Computed values

When Pt₄Cu₃Ga [P4/mmm] is calculated with r²SCAN, the Ga 4p PDOS per atom integrated over occupied states is 2.3 and the occupied Ga 4p band centre relative to EF is -4.94 eV.